Cd3In2Se6 [R3] by an optimally tuned hybrid (PBE-based, with a spin-orbit correction) => min. direct gap minus E$_g$ (optimally tuned hybrid DFT) 0.00 eV
YNiGe2 [Cmcm] by r2SCAN => E$_{form}$ -0.75 eV per atom
Al$_2$SnTi$_5$ [Fmmm, No. 69], (111) facet by r2SCAN => electron work function 4.02 eV
Co$_2$In$_5$Sc$_2$Zr$_2$ [P2/m, No. 10] by r2SCAN => site magnetic moment (max.) 1.07 μ_B, magnetisation μ$_{0M}$ 0.00 T, magnitude of the spin polarisation of the Fermi-level density of states 0.00 %, energy by which FM order is favored over the best competing order -23 meV per magnetic atom
CdI$_2$O$_2$Pb$_2$ [C2/m, No. 12] by r2SCAN+rVV10 => bulk modulus 33 GPa
Co$_5$Fe$_2$Ni$_5$ [Pmm2, No. 25] by r2SCAN => site magnetic moment (max.) 3.07 μ_B, magnetisation μ$_{0M}$ 1.65 T, magnitude of the spin polarisation of the Fermi-level density of states 55 %, energy by which FM order is favored over the best competing order 39 meV per magnetic atom
AlGd$_3$ [Pm$\bar{3}$m, No. 221] by r2SCAN => mean formation energy of a set of vacancies 1.65 eV
chalcopyrite CuGaS$_2$ [I$\bar{4}$2d, No. 122], (111) facet by r2SCAN+rVV10 (remark: may be polar) => surface energy per unit area 0.90 J/m^2